{"formula": "(010)-oriented Ag5Pd6Mg surface", "sg": "Cmmm, orthorhombic", "case": "18.0 Å thick", "xc": "r2SCAN+D3(BJ)-ATM", "work function [eV]": 4.72}
{"formula": "(100)-oriented ZnHfMg surface", "sg": "P4/nmm, tetragonal", "case": "6.4 Å thick", "xc": "r2SCAN+SOC", "work function [eV]": 3.54}
{"formula": "(100)-oriented Ni2BaSi surface", "sg": "Pmmn, orthorhombic", "case": "4.0 Å thick", "xc": "DFT (r2SCAN)", "work function [eV]": 2.74}
{"formula": "NbMoN", "sg": "P3m1", "case": "(11-20) surface, 7.7 Å film", "xc": "DFT (PBEsol)", "work function [eV]": 3.95}
{"formula": "V2Ti", "case": "(10-10) film, roughly 13 Å in thickness, outermost V sites occupied by Ta", "xc": "DFT (r2SCAN)", "work function [eV]": 3.96}
{"formula": "(10-11)-oriented NiHfSi surface", "sg": "R-3m, rhombohedral", "case": "3.5 Å thick", "xc": "DFT (r2SCAN)", "work function [eV]": 3.68}
{"formula": "(100)-oriented Ga3NiSr surface", "sg": "I4mm, tetragonal", "case": "8.5 Å thick", "xc": "DFT (PBEsol)", "work function [eV]": 3.76}
{"formula": "(110)-oriented Ir2TaTi surface", "sg": "P4/mmm, tetragonal", "case": "8.2 Å thick", "xc": "hybrid DFT (HSE06)", "work function [eV]": 4.58}
{"formula": "(10-10)-oriented AgAu surface", "sg": "P-3m1, trigonal", "case": "9.9 Å thick", "xc": "DFT (r2SCAN)", "remark": "doubtful: the cells may differ in a second way, such as a distortion that only some of them made, so their differences needn't come from the stated change", "work function [eV]": 4.76}
{"formula": "(101)-oriented Bi3Pd4 surface", "sg": "I4/mmm, tetragonal", "case": "3.5 Å thick", "xc": "DFT (PBEsol)", "work function [eV]": 4.50}
{"formula": "(11-20)-oriented BiIn3Au3Sb2 surface", "sg": "P3m1, trigonal", "case": "6.9 Å thick", "xc": "DFT (PBEsol)", "work function [eV]": 4.29}
{"formula": "(10-10)-oriented Au2PdLa3Mg3 surface", "sg": "P-62m, hexagonal", "case": "20.1 Å thick", "xc": "r2SCAN+SOC", "work function [eV]": 2.85}